First-principles data

Crystal	Space group	System	Theory	Remark	Energy of substitution [eV]
Fr2LiYAt6	Fm-3m	S substituting for At, 1 in 24	r²SCAN+rVV10	doubtful: it includes the strain energy of another functional's geometry	1.50
TiPt7	C2/m	Nb substituting for Ti, 1 in 4	SOGGA11	doubtful: it includes the strain energy of another functional's geometry	0.79
ordered In0.875Ga0.125As	P2	Sn_As (site 4 of 4), 1 of 16 replaced	GGA-PBEsol	doubtful	1.17
ordered Hg0.125Zn0.875S0.875Te0.125	Pm	Ag_Zn (site 7 of 7), 1 of 14 replaced	HSE	doubtful: it includes the strain energy of another functional's geometry	1.84
Pd4Ag5	I4/mmm	Mg_Ag (next to 6 Ag and 6 Pd), 1 of 15 replaced	LDA	doubtful: it includes the strain energy of another functional's geometry	-1.65
thortveitite-type indium disilicate	-	Rh_Si, 1 of 6 replaced	r²SCAN	-	8.66
InGeTe	R-3m	Sn substituting for In, 1 in 8	r²SCAN+rVV10	-	1.04
ScPdNiSi3	C2/m	In_Pd, 1 of 8 replaced	GGA-PBEsol	-	1.80
A15 niobium-tin	Pm-3n	Au_Nb, 1 of 24 replaced	LDA	doubtful: it includes the strain energy of another functional's geometry	-0.20
ordered In0.25Ga0.75Se	-	Ge_Ga (site 3 of 3) in a sheet, 1 of 12 replaced	GGA-PBEsol	doubtful	1.53
ordered Mg0.25Hg0.25Zn0.5Se	I-42m	Cu_Zn, 1 of 8 replaced	r²SCAN+D4	-	1.85
AuAg2SiSe4	I-42m	Al substituting for Si, 1 in 4	SG4	doubtful: it includes the strain energy of another functional's geometry	-0.39
hexagonal copper(I) phosphide	-	Sn_P, 1 of 6 replaced	SG4	doubtful: it includes the strain energy of another functional's geometry	1.13
Y2BiO2	I4/mmm	Re_Y, 1 of 10 replaced	GGA-PBEsol	-	8.47
zinc-blende mercury telluride	-	Ge_Te, 1 of 27 replaced	PET-OMat-S+D3(BJ) (machine-learned potential)	-	1.44
TiAl3-type Pd3In	-	Re_In, 1 of 8 replaced	GGA-PBEsol	-	2.56
elpasolite K2LiAlH6	-	Ba_K, 1 of 8 replaced	HSE	doubtful: it includes the strain energy of another functional's geometry	0.14
CaVB4	P6/mmm	Mn_V, 1 of 4 replaced	optB88-vdW	doubtful: it includes the strain energy of another functional's geometry	1.62
orthorhombic perovskite zinc metagermanate	-	Ti_Ge, 1 of 8 replaced	HSE	-	-4.65
CaRh6Ge3Sb	P-6m2	Si_Ge, 1 of 9 replaced	PET-OMat-S (machine-learned potential)	-	-0.47
PdZrWSe6	-	As_Se (site 4 of 6) in a sheet, 1 of 18 replaced	GGA-PBEsol	-	0.72
RbKAgP	Amm2	Sr_Rb, 1 of 8 replaced	r²SCAN	doubtful	0.05
mullite-type Bi2Al4O9	-	As_O (site 3 of 4), 1 of 18 replaced	MACE-MPA-0 (machine-learned potential)	-	7.68
SnGe3Si10	R3m	In substituting for Ge (site 2 of 3), 1 in 9	GGA-PBEsol	-	0.84
InAl5Sb6	P3m1	Sn_In, 1 of 4 replaced	r²SCAN+rVV10	doubtful: it includes the strain energy of another functional's geometry	1.21
Rb2NbCl6	Fm-3m	Ta substituting for Nb, 1 in 4	LDA	doubtful: it includes the strain energy of another functional's geometry	-0.06
MnNi7	Fm-3m	Ti substituting for Mn, 1 in 4	optPBE-vdW	doubtful: it includes the strain energy of another functional's geometry	-1.15
Cu2HgSiS2Te2	C2	Zn_Cu, 1 of 8 replaced	r²SCAN	doubtful	0.08
AlSb (aluminum antimonide)	-	Cr_Al, 1 of 16 replaced	PET-OMat-S (machine-learned potential)	-	1.79
ordered PtSSe0.75Te0.25	Pm	Bi_S (site 3 of 4), 1 of 8 replaced	mBEEF	doubtful: it includes the strain energy of another functional's geometry	0.58
GaAl5As5Sb	Pm	Se_As (site 5 of 5), 1 of 20 replaced	PET-OMat-S (machine-learned potential)	-	-0.20
Ca2RhIn3	R-3m	Sr_Ca, 1 of 8 replaced	HSE	doubtful: it includes the strain energy of another functional's geometry	0.24